Calculated properties

## tetragonal Au1 Br6 Cs2 Cu1 (#139), fixed Cs2CuAuI6 cell
HSE06 hybrid DFT results
calculated lowest direct band-gap energy E_dir: 1.845 eV